Calculated properties

optB88-vdW//rev-vdW-DF2 gives the dissociation of adsorbed SiF₄ into adsorbed SiF₃ and adsorbed F on the Si-terminated (011) surface of IrSi (b < a < c setting) precovered with 15.3 Si per nm² (in-plane cell area 1.57 nm²) (remark: not checked against measurements; the surface itself rearranges; the layer is metastable) a reaction energy E_rxn, non-interacting separate adsorbates of -1.50 eV.
r²SCAN+rVV10 gives the band of the bend of SiH bonded to three Si (8 modes per cell) at the reacting site after the step Si-H* + SiMe3(NMe2) → Si-SiMe3* + HNMe2 on Si(111), with one H on each top Si atom (1.2 nm² cell) (remark: the product may have lower forms) a mean harmonic wavenumber weighted by IR intensity of 636 cm-1 and a harmonic freq. (deuterated, H → D) of 472 cm-1.
DFT (r2SCAN) predicts that a defect pair of a nitrogen dopant on an oxygen site and a lanthanum vacancy in A-type La₂O₃ (charge +4, at a 4-fold site of O, C1 symmetry, local vibrational mode: the highest of 6) has a fraction of the mode's kinetic energy localized on the defect's N atom of 0.71, a kinetic energy distribution (KED) fraction for the more strongly contributing of 2 O atoms located 1.24 Å from the defect N of 0.15, a KE(O)/KE(mode) for O at 1.24 Å from defect N (lower ratio of 2 such atoms) of 0.14 and a tilt of the defect N atom's oscillation direction away from the c-axis of 86 deg.
DFT (LDA) gives Sr₄Ti₃O₁₀:La,Sc (RP structure, 1 La_Sr and 1 Sc_Ti per 2 f.u.) (lowest-energy arrangement among those sampled, no residual stress, space group P1, a ≤ b on the ideal Ruddlesden-Popper lattice) (remark: not checked against measurements; the Ruddlesden-Popper cell can't hold tilts that may lower it; the cell is polar, so this may be a frozen ferroelectric's response; includes local shifts around the defects) an ionic dipole moment per unit volume from formal charges of 4.7 μC/cm2.
PBEsol on r²SCAN+rVV10 geometries predicts that a free-standing Hf₀.₅Zr₀.₅O₂ slab (parent phase: polar orthorhombic Pca21, orientation: (001), cation layers: 6) (polar axis along c, alternating Hf/Zr layers, substitution of 2 Cl for one O, 1 per face per 26 Å² cell, face polarity labels taken from the as-cut slab) (remark: not checked against measurements; the film left that phase as it relaxed, and what it became depends on the search) has a vacuum level on the side the polarization points toward minus that on the opposite side of -0.16 eV.
PBEsol on HSE06 geometries gives a defect pair of a germanium dopant on a zirconium site and a germanium dopant on a zirconium site in monoclinic ZrO₂ (charge +1, spin 1/2, about Ci symmetry, nucleus: Zr with 7 O at 2.01 to 2.31 Å, 2.26 Å from the atom with the most spin, mean of 2 alike) (remark: the isotropic part is numerically unsure by about 3 MHz; the isotropic part lacks core polarization) an isotropic ⁹¹Zr HFCC of 2.12 MHz.
RPBE//rev-vdW-DF2 predicts that the reaction Ru(C2H5)Cp(CO)2* → Ru(CH3CH)Cp(CO)2* + H* on Ru(10-15) precovered with 8.9 O per nm² (in-plane cell area 1.69 nm²) (remark: the layer has a lower arrangement that the search missed; the layer rearranges into a higher form than its reference, and a lower one may exist; the search may have missed a lower arrangement of the layer; any barrier to entering the layer is left out) has an E_TS relative to the gas-phase reactant of 0.96 eV.
HSE06 (relaxed in HSE06) gives Cl on O's site in amorphous Ga-Zn oxide (Ga:Zn = 5:1) (at an O site originally bonded to Ga at 1.85 Å, Ga at 1.85 Å, Ga at 1.89 Å) (remark: a learned potential made the glass; not checked against measurements; one site in one model; the ion has left its site, so it's more like an interstitial near a neutral vacancy; a lower form of another sort isn't counted) a transition level (1+/1−) below E_c of 0.36 eV.
PBEsol on HSE06 geometries gives a defect pair of a germanium vacancy and an interstitial hydrogen atom in Ge (at the measured lattice, charge 0, spin 1/2, about Cs symmetry, nucleus: Ge with 4 Ge at 2.45 to 2.48 Å, 2.48 Å from the atom with the most spin, mean of 2 alike) (remark: probably depends on the cell's size; sensitive to the k-mesh; rough, as it's sensitive to the k-mesh; the isotropic part lacks core polarization) a ⁷³Ge Fermi contact hyperfine interaction of -7.59 MHz and a ⁷³Ge axial hyperfine parameter b (defined by A∥ = a + 2b) of -1.84 MHz.
DFT (r2SCAN) gives F diffusion along the coincidence interface of Ir(111) with Si-terminated 3C-SiC(111) (matched at 4:3 surface cells, rotated by 30°, SiC strained by 1.9% and 1.9%) (remark: this method missed its lab check; an idealized interface) an energy of the segregated solute minus that at its most stable site in bulk Ir of -2.62 eV.
r²SCAN ΔSCF on r²SCAN+rVV10 geometries predicts that a Cl atom (bonded to Ti, and to Ga of the surface; one of 2 alike) of intact adsorbed TiCl4 on bare GaAs(110) (coverage 0.74 per nm²) (remark: not checked against measurements) has a Cl 2p3/2 XPS chemical shift referenced to the Cl atom bonded to Ti in the free TiCl₄ molecule of -2.28 eV, an initial-state contribution to the chlorine 2p3/2 chemical shift from chlorine bonded to titanium in TiCl₄ vapour of -0.43 eV and a core-hole screening part of the Cl 2p3/2 CLS relative to Cl bonded to Ti in an isolated TiCl₄ molecule of -1.85 eV.
rev-vdW-DF2 gives the band of the O-H stretch of hydrogen-bonded OH bonded to Si (the 3rd highest in wavenumber of 3 such; one mode per cell) at the reacting site after the step O-H* + SiMe3(OMe) → O-SiMe2(OMe)* + CH4 on OH-terminated amorphous SiO₂ (4.1 OH nm⁻²) (in-plane cell area of 1.5 nm²) (remark: not checked against measurements; one small patch, and a learned potential made the glass; the product may have lower forms) an I_IR per cell (E ⊥ surface) of 76 km/mol.
r²SCAN+rVV10 gives the removal of one surface atom as PBr3(g) on clean InP(110) surface after uptake of 10.9 Br atoms/nm² (surface area of 1.47 nm² per cell) (remark: not checked against measurements; a rebuilt layer, which a real surface needn't reach; an upper bound) a lowest removal energy found among the sites, with any ligands supplied by the surface of 3.80 eV.
harmonic transition-state theory on optB88-vdW//rev-vdW-DF2 predicts that the reaction SiH3N(CH3)2* → N(CH3)2* + SiH3* on Si-terminated MnP-type RhSi(011) (axes b < a < c) precovered with 3.8 PF3 per nm² (1.58 nm² cell) (remark: the same calculation in rev-vdW-DF2 missed its lab check on clean surfaces' barriers; the layer rearranges into a higher form than its reference, and a lower one may exist; an adsorbed state may be short-lived; it may split as it lands; the barrier may be far too high, as the path may not begin at the reactant's lowest pose; only an estimate, as no saddle converged; may be too fast, as any rise to the separated fragments isn't counted) has a log10 of the forward rate coefficient in s⁻¹ at 200 °C of 8.9, a log10 of the forward rate coefficient in s⁻¹ at 300 °C of 9.6 and a log10 of the forward rate coefficient in s⁻¹ at 400 °C of 10.1.
RPBE//rev-vdW-DF2 predicts that Cu(hfac)(cod) adsorbed on Al-terminated θ-CuAl2(001) precovered with 3.8 C2H5 per nm² (1.83 nm² cell, cod: 1,5-cyclooctadiene, hfac: hexafluoroacetylacetonate) (remark: the same calculation in rev-vdW-DF2 missed its lab check on clean surfaces; the layer rearranges into a higher form than its reference, and a lower one may exist; an adsorbed state may be short-lived; it may split as it lands) has a chemisorption or physisorption energy (negative if bound) of 1.27 eV.
r²SCAN+rVV10 gives a Ti atom (bonded to 4 I, and to 2 O of the surface) of intact adsorbed TiI4 on amorphous HfO2 with 6.7 OH per nm² (coverage 0.84 per nm²) (remark: one small patch, and a learned potential made the glass) a shortest Ti-I bond distance of 2.63 Å, a largest bond length d(Ti–I) of 2.83 Å, a Ti–O bond length to the surface of 2.03 Å and a z coordinate relative to the highest non-hydrogen atom of the slab without adsorbate of 0.4 Å.
r²SCAN on r²SCAN+rVV10 geometries gives an Al atom (in C2H6Al; bonded to 2 C, and to 2 O and 2 Mg of the surface) of the adsorbed product of the step AlMe3 → AlMe2* + Me* on bare MgO(100) (coverage 0.71 per nm²) (remark: the product may have lower forms) a net Bader charge of the aluminum atom in the ground state of 2.33 e, a Bader charge on core-ionised Al, counting the hole's positive charge of 2.45 e and a core-hole-induced increase in the adsorbate's Bader electron count (overestimates CT) of 0.32.
LAK on r²SCAN geometries predicts that an In atom (bonded to 6 O; 3.98 Å from the defect) at an O vacancy holding one H (charge -1; as H on metal; the missing O was bonded to 1 In and 3 Zn; nearest metals In at 1.6 Å, Zn at 2.0 Å, Zn at 2.0 Å, Zn at 2.2 Å and Zn at 3.1 Å) in amorphous In-Ga-Zn-O (In:Ga:Zn = 2:1:3) (remark: such values missed their lab check, which had only other elements; a learned potential made the glass; it may ionize in a larger cell; metals trap two of the electrons, and in HSE06 such forms are almost never as stable as charge +1) has a ¹¹⁵In quadrupolar coupling constant C_Q of 140 MHz.
LAK on r²SCAN geometries predicts that an O atom (bonded to 3 In; to 4 In without the defect; 2.61 Å from the defect) at an O vacancy (charge +2; the missing O was bonded to 2 In and 1 Zn; nearest metals Zn at 1.5 Å, In at 2.1 Å, Zn at 2.7 Å, In at 2.9 Å and Zn at 3.1 Å) in indium zinc oxide (amorphous, 2 In per 1 Zn) (remark: such values missed their lab check; a learned potential made the glass) has a ¹⁷O quadrupolar coupling constant C_Q of 2.13 MHz.
ωB97X-D3(BJ) predicts that the transition state of the gas-phase oxidative addition CoH(PF3)3 + NH3 → CoH2(NH2)(PF3)3 (quintet path) has an absolute frequency of the imaginary mode of 440 cm-1, a length of the additional P-H bond between the two reactants of 1.82 Å, an order of the additional phosphorus-hydrogen bond between the two reacting species from Mayer analysis of 0.47, a Hirshfeld fragment charge (first reactant) of 0.03 e and a summed atomic spin populations Σρ_spin of the reactant 1 fragment of 3.33.
DFT (r2SCAN) gives an O atom (bonded to 1 In and 2 Ga; 3.30 Å from the defect) at interstitial H (charge -1; as H on metal; nearest metals Ga at 1.5 Å, Ga at 2.4 Å, Ga at 2.8 Å, Ga at 3.1 Å and Ga at 3.3 Å) in amorphous In-Ga-Zn-O (In:Ga:Zn = 2:3:1) (remark: such values missed their lab check; a learned potential made the glass; usually not the lowest form at this charge; includes a lasting rearrangement of the glass) a ¹⁷O quadrupolar coupling constant C_Q of -5.15 MHz and a quadrupolar asymmetry of 0.89.
transition-state theory on r²SCAN+rVV10 predicts that one N2 molecule in amorphous-phase ZrSiO₄ (at one cell's bottleneck, in a ring of 5 Zr, 4 Si and 9 O atoms, centred 1.87 Å from the nearest atom of the undisturbed glass, closest contact N to O 2.45 Å) (remark: not checked against measurements; a learned potential made the glass; bonds of the glass change; uncertain by an order of magnitude or more; a real film may be far more permeable) has a cell-specific log10 permeability (mol/(m s Pa), dilute gas, T = 25 °C) of -38.0, a cell-specific log10 permeability (mol/(m s Pa), dilute gas, T = 200 °C) of -29.5, a cell-specific log10 permeability (mol/(m s Pa), dilute gas, T = 400 °C) of -25.2 and a cell-specific log10 permeability (mol/(m s Pa), dilute gas, T = 900 °C) of -20.7.
DFT (PBEsol) predicts that rutile TiO2 with 2 Sc for Ti and 1 Mo for Ti in 16 formula units (lowest arrangement found, stress-free, space group Cm, the ideal rutile cell's axes a ≤ b) (remark: not checked against measurements; the rutile cell can't hold a distortion that may lower it; functionals give different space groups; the cell is polar, so this may be a frozen ferroelectric's response; undoped rutile TiO2 comes out much too soft; includes local shifts around the defects) has an ionic dipole moment per unit volume from formal charges of 4.0 μC/cm2.
DFT (r2SCAN) gives an N vacancy with added F near the interface of pseudomorphic Al0.25Ga0.75N on GaN(0001) (1.6 Å into the Al0.25Ga0.75N from interface 2, the N face, (000-1), of GaN against Al0.25Ga0.75N) (remark: one site in one model; the same calculation in HSE06 missed its lab check) a +2/0 CTL relative to the GaN VBM of 1.96 eV.
DD-r²SCAN predicts that a technetium dopant on an aluminum site in AlN (total spin moment of 2 μB in the +2 charge state and 1 μB in the +1 charge state) (remark: such values missed their lab check) has an E_rel (q = +2, from the q = +1 geometry) of 0.73 eV, a S (q = +2, from the q = +1 geometry) of 14, a ħΩ (charge +2, +2/+1 configuration coordinate) of 44 meV, an E_rel (q = +1, from the q = +2 geometry) of 0.73 eV, a S (q = +1, from the q = +2 geometry) of 14 and a ħΩ (charge +1, +2/+1 configuration coordinate) of 43 meV.
r²SCAN with half a core hole gives an O atom (neighbours Ga at 1.85 Å (which has 4 O), Zn at 1.94 Å (4 O), Zn at 2.00 Å (4 O)) in low-density amorphous InGaZnO₄ (4.75 g/cm³) (quench 5, defect-free, rearranged to lower energy, 1 eV broadening, energies calibrated to expt. ZnO peak) (remark: such values missed their lab check; a learned potential made the glass) a X-ray absorption onset E_onset at the O K edge (0.25 Mb criterion) of 531.73 eV, a center of gravity of the O K-edge absorption from 528 to 548 eV of 538.82 eV, a location of the 1st of 5 maxima in the O K-edge absorption cross-section of 533.5 eV, a hν at the 2nd of 5 O K-edge absorption maxima of 535.8 eV, an O K-edge absorption peak energy (3rd of 5 peaks) of 538.4 eV and a 4th peak energy in O K-XANES (of 5 peaks) of 541.5 eV.
PBEsol ΔSCF on r²SCAN+rVV10 geometries gives a surface Si atom (bonded to 3 Ge, and to F of the adsorbate; 0.5 Å below the adsorbate-free surface's top heavy atom) beside reacted SiF4 (split into F3Si (on Ge) and F (on Si)) on bare Si0.5Ge0.5(100), with buckled dimers (p(2×2)) (coverage 0.82 per nm²) (remark: its lab check passed, but had no case like this; one random arrangement of the alloy; other products may be lower) a Si 2p3/2 binding energy (referenced to the vacuum level of the adsorbate-free surface, calibrated to one measured line) of 105.31 eV and a silicon 2p3/2 core-electron binding energy shift (ΔCEBE) from the same level in the substrate of 1.02 eV.
DFT (PBEsol) gives one adsorbed Cr atom on an W(110) substrate (remark: the same calculation in r2SCAN+rVV10 missed its lab check on barriers; functionals disagree on its spin) a minimum activation energy for surface diffusion by hopping of 0.524 eV.
HSE06 on r²SCAN geometries gives an In atom (with a share of the trapped electrons; neighbours O at 2.12, 2.16 and 2.18 Å; H at 2.01 Å; nearest metal Zn at 2.68 Å; 1.53 Å from the defect) at an O vacancy holding one H (charge -1; as H on metal; the missing O was bonded to 1 In and 3 Zn; nearest metals In at 1.5 Å, Zn at 1.8 Å, Zn at 1.9 Å, Zn at 2.2 Å and In at 3.3 Å) in indium zinc oxide (amorphous, 1 In per 3 Zn) (remark: such values missed their lab check, which had only other elements; a learned potential made the glass; it may ionize in a larger cell; metals trap two of the electrons, and in HSE06 such forms are almost never as stable as charge +1) a ¹¹⁵In quadrupolar coupling constant C_Q of 83 MHz and a quadrupolar asymmetry of 0.40.
DD-r²SCAN gives P on Si's site next to interstitial C in 4H-SiC in P63mc (in its lowest form at each charge) (remark: the spin is unsure; not checked against measurements) a lowest principal value of the force dipole tensor at defect charge q = +1, Fermi level at the top of the valence band (positive when it dilates the crystal) of 8.4 eV, an elastic dipole tensor, middle principal component, q = +1, E_F at VBM, positive if the defect expands the lattice of 9.0 eV and an elastic dipole tensor, max. principal value (q = +1, E_F at VBM, > 0 for expansion) of 29.1 eV.
r²SCAN on r²SCAN+rVV10 geometries gives a Cl atom (bonded to 3 Y of the surface) of reacted SiMe3Cl (split into C3H9Si (on O and Y) and Cl (on Y)) on clean (111) facet of bixbyite-structured Y₂O₃ (adsorbed at an areal density of 0.52/nm²) (remark: other products may be lower) a net Bader charge of the chlorine atom in the ground state of -0.82 e, a Bader charge on core-ionised Cl, counting the hole's positive charge of -0.01 e and a core-hole-induced increase in the adsorbate's Bader electron count (overestimates CT) of 0.17.
r²SCAN on HSE06 geometries predicts that a mercury dopant on an aluminum site in alpha-Al₂O₃ in R3̄c, rhombohedral (charge 0, spin 1/2, about C1 symmetry, nucleus: O with 3 Al at 1.83 to 1.98 Å and 1 Hg at 2.05 Å, 4.13 Å from the atom with the most spin) has a C_Q(¹⁷O) of -5.14 MHz and a net unpaired spin inside the atomic Voronoi polyhedron of 0.201 electrons.